| Compound | Space group | Case | Theory | ¹¹⁵In nuclear quadrupole coupling constant [MHz] | N↑ − N↓ in the atom's Voronoi cell [electrons] |
|---|---|---|---|---|---|
| cubic indium oxide | - | O-O pair (O_{i}–O_{i}), charge +1, spin 1/2, about C1 symmetry, nucleus: In with 5 O at 2.06 to 2.20 Å, 3.02 Å from the atom with the most spin | PBEsol on HSE06 geometries | 193 | 0.004 |
| IGZO (InGaZnO4) | P2/m, monoclinic | Al-N pair (Al_{Zn}–N_{O}), Ga and Zn ordered in rows, charge +1, spin 1/2, on the O site with 2 Ga and 2 Zn at a mean 2.03 Å, about Cs symmetry, nucleus: In with 6 O at 2.15 to 2.23 Å, 3.19 Å from the atom with the most spin | DD-PBE0 on HSE06 geometries | 129 | -0.002 |